DFT results

* orthorhombic ZrMnIr (space group Imma), (001) slab, Zr-terminated, with 2 Ir and Zr beneath: r²SCAN work function Φ 3.54 eV
* tetragonal LaMgPdGe2 (space group I-4m2), (001) slab, terminated by half a layer of Ge, with MgPd beneath: r²SCAN work function Φ 4.26 eV
* hexagonal DyCuSi (space group P6_3/mmc), (0001) slab, terminated by half a layer of Dy, with CuSi beneath: r²SCAN work function Φ 2.07 eV
* Zr7P4 (space group C2/m), (010) surface, ending in Zr7P4 over Zr7P4: r²SCAN work function Φ 3.56 eV
* orthorhombic Y3C (space group Immm), (011) slab, Y-terminated, with Y and C beneath: r2SCAN+rVV10 work function Φ 3.01 eV
* MgIr4ZnGa2 (space group P4/mmm), (001) surface, ending in half a plane of MgGa over 2 Ir: r²SCAN work function Φ 3.83 eV
* hexagonal ZrOsGe (space group P-62m), (11-21) slab, terminated by 2 Ge, with 2 Zr beneath: r²SCAN work function Φ 4.20 eV
* tetragonal Sr5Ag2Zn (space group I4/mcm), (110) slab, terminated by 2 Sr, with Sr2Zn2 beneath: r²SCAN work function Φ 2.74 eV
* tetragonal NiPd3 (space group P4/mmm), (100) slab, terminated by half a layer of Pd, with NiPd beneath: r²SCAN work function Φ 4.69 eV
* Eu2Ge (space group Pnma), (100) surface, ending in Eu over Eu and 2 Ge: r²SCAN work function Φ 2.05 eV
* cubic MgZr3N (space group Pm-3m), (111) slab, N-terminated, with MgZr3 beneath: r²SCAN work function Φ 4.66 eV
* rhombohedral Y4RhIr2 (space group R-3m), (01-12) slab, Rh-terminated, with 2 Y beneath: r²SCAN work function Φ 3.25 eV
* hexagonal SrPd5 (space group P6/mmm), (10-10) slab, Pd-terminated, with 2 Pd beneath: r²SCAN work function Φ 5.27 eV
* hexagonal ZrAgAl (space group P-6m2), (10-10) slab, Zr-terminated, with Al beneath: r²SCAN work function Φ 3.06 eV
* cubic Zr2Ir6B (space group Fm-3m), (110) slab, terminated by 2 Ir, with Zr2Ir2B beneath: r²SCAN work function Φ 4.50 eV
* La3Mn4Sn4 (space group Immm), (001) surface, ending in La over 2 Mn: r²SCAN work function Φ 2.96 eV
* orthorhombic Ba3Ge5 (space group Cmcm), (110) slab, Ge-terminated, with Ba beneath: r²SCAN work function Φ 2.82 eV
* YCr2Si2 (space group I4/mmm), (001) surface, ending in Si over 2 Cr: r²SCAN work function Φ 4.89 eV
* cubic CaCr2Al20 (space group Fd-3m), (100) slab, terminated by Ca (out of CaAl4), with 4 Al beneath: r²SCAN work function Φ 3.57 eV
* orthorhombic Sn2Te3 (space group Pnma), (102) slab, Sn-terminated, with Te beneath: r2SCAN+rVV10 work function Φ 4.92 eV
* orthorhombic Co6Al5Si (space group Cmmm), (001) slab, terminated by 3 Co, with Al2Si beneath: r²SCAN work function Φ 4.34 eV
* hexagonal Ni7B3 (space group P6_3mc), (10-11) slab, Ni-terminated, with Ni4B2 beneath: r²SCAN work function Φ 4.90 eV
* B20 AuBe, (111) slab, Au-terminated, with Be beneath: r²SCAN work function Φ 4.57 eV
* tetragonal La2PdAu3Ge4 (space group P4mm), (100) slab, LaPdAuGe2-terminated, with LaAu2Ge2 beneath: r²SCAN work function Φ 4.08 eV